{"compound": "a-SiO2 (4.1 OH/nm²)", "system": "band of the symmetric N-C stretch of CH3 bonded to N (mixed with the rock of CH3 bonded to N; one mode per cell) at the reacting site before the step O-H* + O-SiMe2(NMe2)* → (O)2SiMe2* + HNMe2 (earlier: SiMe2(NMe2)2 binds at O-H and loses NMe2 as HNMe2), simulation cell of 1.5 nm²", "method": "r2SCAN+rVV10", "remark": "one small patch, and a learned potential made the glass", "mean length of the stretching bonds [Å]": 1.469, "Cartesian force constant between the bond's two atoms (along the bond) [eV/Å²]": 18.8, "share of the named motion in the band [%]": 37}
{"compound": "β-phase Si3N4 (0001) surface with areal densities of 6.0 NH2/nm² and 6.0 NH/nm²", "system": "band of the antisymmetric N-H stretch of NH2 bonded to Hf (one mode per cell) at the reacting site after the step N-HfCl3* + NH3 → N-HfCl2(NH2)* + HCl (earlier: HfCl4 binds at N-H and loses Cl as HCl), simulation cell of 1.5 nm²", "method": "rev-vdW-DF2", "remark": "the product may have lower forms", "mean length of the stretching bonds [Å]": 1.026}
{"compound": "clean Si(001)-2×1", "system": "band of the Si-Si stretch of SiH2 bonded to Si (one mode per cell) at the reacting site after the step Si2H6(g) → Si2H5* + H* (at the two atoms of one dimer (bare Si and bare Si)), 2.4 nm² cell", "method": "rev-vdW-DF2", "remark": "the product may have lower forms", "mean length of the stretching bonds [Å]": 2.360}
{"compound": "AlN(10-10) surface with each top-layer Al capped by one NH2 and each top-layer N by one H", "system": "band of the N-H stretch of NH bonded to Al and Mo (one mode per cell) at the reacting site after the step N-H* + MoO2Cl2 → N-MoO2Cl* + HCl, simulation cell of 0.9 nm²", "method": "DFT-PBEsol", "remark": "the product may have lower forms", "mean length of the stretching bonds [Å]": 1.034}